Computed values

one hydrogen atom introduced into the amorphous W₂C structure, mean over cells, without zero-point energy by PBEsol on rescaled r2SCAN geometries (remark: not checked against measurements; for H in metallic glasses such barriers are mostly above the measured ones; a learned potential made the glass) => permeability activation energy EΦ per atom referenced to H₂(g) 0.66 eV, energy barrier to diffusion E_diff 0.91 eV
one hydrogen atom introduced into the amorphous Ta₅₀Si₂₀N₃₀ structure, in one cell, at the highest saddle of the easiest endless path, with nearby atoms Si 1.53, Ta 2.23, Ta 2.41 Å away, without zero-point energy by RPBE on rescaled r2SCAN geometries (remark: not checked against measurements; for H in metallic glasses such barriers are mostly above the measured ones; a learned potential made the glass) => permeability activation energy EΦ per atom referenced to H₂(g) 1.06 eV, energy barrier to diffusion E_diff 1.10 eV
one carbon atom introduced into the amorphous Ta₅₀C₂₅N₂₅ structure, in one cell, at the highest saddle of the easiest endless path, with nearby atoms C 1.33, Ta 1.96, Ta 2.23, Ta 2.34 Å away, without zero-point energy by RPBE on rescaled r2SCAN geometries (remark: not checked against measurements; exchange with the host's own atoms wasn't searched, and may be easier; for H in metallic glasses such barriers are mostly above the measured ones; a learned potential made the glass) => permeation activation energy per atom relative to diamond 2.54 eV, energy barrier to diffusion E_diff 2.91 eV
one fluorine atom introduced into the amorphous Ta₅₀Si₂₀N₃₀ structure, in one cell, at the highest saddle of the easiest endless path, with nearby atoms Ta 2.11, Ta 2.17, N 2.31, N 2.37, Ta 2.40, Ta 2.48, Ta 2.65 Å away, without zero-point energy by RPBE on rescaled r2SCAN geometries (remark: not checked against measurements; for H in metallic glasses such barriers are mostly above the measured ones; a learned potential made the glass) => permeability activation energy EΦ per atom referenced to F₂(g) -0.74 eV
an extra Br atom in amorphous TiSi, in one cell, at the highest saddle of the easiest endless path, with nearby atoms Ti 2.43, Si 2.53, Ti 2.64, Si 2.68, Ti 2.79, Ti 2.80, Ti 2.82 Å away, without zero-point energy by PBEsol on rescaled r2SCAN geometries (remark: not checked against measurements; for H in metallic glasses such barriers are mostly above the measured ones; a learned potential made the glass) => permeability activation energy EΦ per atom referenced to Br₂(g) 3.19 eV
one boron atom introduced into the amorphous Ta₃₆Si₁₄N₅₀ structure, in one cell, at the highest saddle of the easiest endless path, with nearby atoms N 1.87, Si 1.96, Ta 2.07, Ta 2.11, Ta 2.19 Å away, without zero-point energy by r²SCAN (remark: not checked against measurements; for H in metallic glasses such barriers are mostly above the measured ones; a learned potential made the glass) => permeation activation energy per atom, referred to the α-rhombohedral B reference state 2.06 eV, energy barrier to diffusion E_diff 2.18 eV
one oxygen atom introduced into the amorphous NbN structure, mean over cells, without zero-point energy by PBEsol on rescaled r2SCAN geometries (remark: not checked against measurements; a cell of the glass isn't fully settled; the settled glass's own saddles weren't calculated, which makes the barrier unsure; for H in metallic glasses such barriers are mostly above the measured ones; a learned potential made the glass) => activation energy Qp for permeation from gaseous triplet O₂ on a per-atom basis -1.14 eV
one sulfur atom introduced into the amorphous WN structure, in one cell, at the highest saddle of the easiest endless path, with nearby atoms N 1.62, W 2.19, W 2.19, W 2.73 Å away, without zero-point energy by PBEsol on rescaled r2SCAN geometries (remark: not checked against measurements; for H in metallic glasses such barriers are mostly above the measured ones; a learned potential made the glass) => activation energy Qp for permeation from gaseous triplet S₂ on a per-atom basis 4.12 eV, energy barrier to diffusion E_diff 5.20 eV
an extra O atom in amorphous Pd80Si20, in one cell, at the highest saddle of the easiest endless path, with nearby atoms Pd 2.13, Pd 2.15, Pd 2.24, Pd 2.24, Pd 2.61, Pd 2.64 Å away, without zero-point energy by r²SCAN (remark: not checked against measurements; for H in metallic glasses such barriers are mostly above the measured ones; a learned potential made the glass) => activation energy Qp for permeation from gaseous triplet O₂ on a per-atom basis 0.71 eV, energy barrier to diffusion E_diff 1.43 eV